DFT results

formula & space group & theory & result \\
\hline
rhombohedral Fe$_6$Ge$_5$Li & R-3m & r²SCAN & Fe 3d contribution to N(E$_F$) in states per eV per Fe atom 0.57; Ge 4s contribution to N(E$_F$) in states per eV per Ge atom 0.040; Ge 4p contribution to N(E$_F$) in states per eV per Ge atom 0.20 \\
orthorhombic B$_4$IrY & Cmmm & r²SCAN & Y 4d contribution to N(E$_F$) in states per eV per Y atom 0.17; Ir 5d contribution to N(E$_F$) in states per eV per Ir atom 0.38; B 2p contribution to N(E$_F$) in states per eV per B atom 0.11 \\
orthorhombic Cu$_5$Ge$_3$La$_2$ & Ibam & r²SCAN & La 5d contribution to N(E$_F$) in states per eV per La atom 0.84; La 4f contribution to N(E$_F$) in states per eV per La atom 0.093; Cu 3d contribution to N(E$_F$) in states per eV per Cu atom 0.15; Ge 4s contribution to N(E$_F$) in states per eV per Ge atom 0.035; Ge 4p contribution to N(E$_F$) in states per eV per Ge atom 0.47 \\
Rh2IrZn & Cm & r²SCAN & Rh 4d contribution to N(E$_F$) in states per eV per Rh atom 1.16; Ir 5d contribution to N(E$_F$) in states per eV per Ir atom 1.22; Zn 3d contribution to N(E$_F$) in states per eV per Zn atom 0.030 \\